TiCo (P-6m2) by DFT (PBEsol) => electronic DOS in a window of about ±0.2 eV centered on the Fermi energy 1.358 states/eV per atom, mean Fermi velocity ⟨v$_F$⟩ 2.236 10⁵ m/s
cubic iron palladium (FePd) (Pm$\bar{3}$m) by DFT (PBEsol) (remark: not the ground state) => electronic DOS in a window of about ±0.2 eV centered on the Fermi energy 1.455 states/eV per atom, mean Fermi velocity ⟨v$_F$⟩ 2.816 10⁵ m/s, spin polarization around the Fermi energy -83.30 %, max. atomic spin moment m$_s$ 3.038 μ_B [measured: FePd (P4/mmm): ordered moment = 2.9 μB (for Fe, neutron diffraction)]
titanium diselenide (TiSe$_2$), 2D form, -2% biaxial strain in its plane by DFT (r2SCAN) => electronic DOS in a window of about ±0.2 eV centered on the Fermi energy 0.237 states/eV per atom, energy difference ΔE with respect to the unstrained lattice 10.21 meV atom⁻¹, average in-plane stress (tensile positive) -1.825 N/m
rhombohedral SnPbMg$_2$Li$_4$ (R$\bar{3}$m) by DFT (PBE) => electronic DOS in a window of about ±0.2 eV centered on the Fermi energy 0.230 states/eV per atom
perovskite-type Sc$_3$BIn by DFT (PBE) => electronic DOS in a window of about ±0.2 eV centered on the Fermi energy 0.957 states/eV per atom, Hill-averaged shear modulus G$_H$ 55.01 GPa, Hill-averaged Young's modulus 133.6 GPa, stiffness matrix element C11 160.8 GPa, stiffness matrix element C12 36.49 GPa, stiffness matrix element C44 50.69 GPa
tetragonal PdIr$_2$ (I4/mmm) by DFT (PBE) => electronic DOS in a window of about ±0.2 eV centered on the Fermi energy 1.335 states/eV per atom
hexagonal GaGe (P6$_3$/mmc) by AM05 => electronic DOS in a window of about ±0.2 eV centered on the Fermi energy 0.434 states/eV per atom, mean Fermi velocity ⟨v$_F$⟩ 11.70 10⁵ m/s
tetragonal molybdenum monoarsenide (MoAs) (I4$_1$md) by DFT (PBE) => electronic DOS in a window of about ±0.2 eV centered on the Fermi energy 0.687 states/eV per atom, mean Fermi velocity ⟨v$_F$⟩ 3.524 10⁵ m/s
orthorhombic BiAlAg$_6$ (Pmm2), on the lattice of Ag6InBi by DFT (PBE) => electronic DOS in a window of about ±0.2 eV centered on the Fermi energy 0.323 states/eV per atom
CsCl-type HgLi (Pm$\bar{3}$m), -1.5% uniaxial strain along [110] by rVV10 => electronic DOS in a window of about ±0.2 eV centered on the Fermi energy 0.324 states/eV per atom, mean Fermi velocity ⟨v$_F$⟩ 11.41 10⁵ m/s, energy difference ΔE with respect to the unstrained lattice 0.263 meV atom⁻¹, axial stress under uniaxial loading (tensile positive) -0.471 GPa
trigonal ZrWSeTe$_3$ (P3m1) by MS2 => electronic DOS in a window of about ±0.2 eV centered on the Fermi energy 0.294 states/eV per atom
cubic Ga$_4$Sb$_3$As (P$\bar{4}$3m), +2% uniaxial strain along [001] by DFT (LDA) => electronic DOS in a window of about ±0.2 eV centered on the Fermi energy 0.024 states/eV per atom, energy difference ΔE with respect to the unstrained lattice 2.181 meV atom⁻¹, axial stress under uniaxial loading (tensile positive) 1.360 GPa
tetragonal SnRuSr$_2$O$_6$ (I4/m), +3% uniaxial strain along [110] by DFT (PBEsol) => electronic DOS in a window of about ±0.2 eV centered on the Fermi energy 0.456 states/eV per atom, spin polarization around the Fermi energy -99.46 %, max. atomic spin moment m$_s$ 1.383 μ_B, energy difference ΔE with respect to the unstrained lattice 6.901 meV atom⁻¹, axial stress under uniaxial loading (tensile positive) 5.992 GPa
orthorhombic CoRuMoNb (Pmmm), -2.4% biaxial strain in the (001) plane by DFT (LDA) => electronic DOS in a window of about ±0.2 eV centered on the Fermi energy 1.032 states/eV per atom, mean Fermi velocity ⟨v$_F$⟩ 4.372 10⁵ m/s
C54-titanium disilicide, +1.5% uniaxial strain along [100], other dimensions held by DFT (PBE) => electronic DOS in a window of about ±0.2 eV centered on the Fermi energy 0.376 states/eV per atom, energy difference ΔE with respect to the unstrained lattice 2.617 meV atom⁻¹, axial stress under uniaxial loading (tensile positive) 4.373 GPa
Sr2TiNbO6 (P4/mmm) by AM05 => electronic DOS in a window of about ±0.2 eV centered on the Fermi energy 0.201 states/eV per atom
monoclinic SbGaSe$_2$Te (C2/m), +3% biaxial strain in the (100) plane, other dimensions held by PBE+D3(BJ) (remark: doubtful) => electronic DOS in a window of about ±0.2 eV centered on the Fermi energy 0.286 states/eV per atom, energy difference ΔE with respect to the unstrained lattice 14.12 meV atom⁻¹
orthorhombic SnSiC$_2$ (Pmm2) by DFT (PBEsol) => electronic DOS in a window of about ±0.2 eV centered on the Fermi energy 0.342 states/eV per atom, mean Fermi velocity ⟨v$_F$⟩ 6.869 10⁵ m/s
GaAlBi2 (P3m1), +3% biaxial strain in the (0001) plane by WC => electronic DOS in a window of about ±0.2 eV centered on the Fermi energy 0.065 states/eV per atom
tetragonal NiLaSi (I4$_1$md) by DFT (LDA) => electronic DOS in a window of about ±0.2 eV centered on the Fermi energy 0.748 states/eV per atom
monoclinic PtNbS$_4$ (C2/m) by PBE+D3(BJ) => electronic DOS in a window of about ±0.2 eV centered on the Fermi energy 0.620 states/eV per atom
body-centered cubic silver by rev-vdW-DF2 => electronic DOS in a window of about ±0.2 eV centered on the Fermi energy 0.282 states/eV per atom, mean Fermi velocity ⟨v$_F$⟩ 13.81 10⁵ m/s, stiffness matrix element C11 95.52 GPa, stiffness matrix element C12 105.3 GPa, stiffness matrix element C44 60.78 GPa
orthorhombic NiPtCoFe (Pmmm), -1.6% uniaxial strain along [001] by DFT (PBE) => electronic DOS in a window of about ±0.2 eV centered on the Fermi energy 0.693 states/eV per atom, spin polarization around the Fermi energy -41.79 %, max. atomic spin moment m$_s$ 2.883 μ_B
tetragonal MnPr$_2$N$_2$Cl$_2$ (I4/mmm) by DFT (PBEsol) => electronic DOS in a window of about ±0.2 eV centered on the Fermi energy 2.328 states/eV per atom, spin polarization around the Fermi energy 82.04 %, max. atomic spin moment m$_s$ 2.457 μ_B